With SevenNet-l3i5 (machine-learned potential), we obtain for strontium lithium titanium selenide (Sr2Li2TiSe5) (C2/m, No. 12) a B0 of 36 GPa.

With r2SCAN, we obtain for the Hf-Ru-In compound HfRuIn5 (P4/mmm, No. 123) a B0 of 97 GPa.

Calculations on PdNi2InSb (P3m1) with PET-OMat-S (machine-learned potential) yield a B0 of 119 GPa.

Calculations on the W-Ni-Al compound WNi5Al4 (P4/mmm, No. 123) with PET-OMat-S (machine-learned potential) yield a B0 of 177 GPa.

With MACE-MPA-0 (machine-learned potential), we obtain for the Mn-Co-In compound MnCo2In3 (P4/mmm, No. 123) a B0 of 104 GPa.

Calculations on the Au-Cu compound Au7Cu2 (C2/m, No. 12) with MACE-MPA-0 (machine-learned potential) yield a B0 of 132 GPa.

With MACE-MPA-0 (machine-learned potential), we obtain for the Ti-Cu compound Ti4Cu3 (I4/mmm, No. 139) a B0 of 135 GPa.

Calculations on Ca4N2HBr (R-3m, No. 166) with SevenNet-l3i5 (machine-learned potential) yield a B0 of 55 GPa.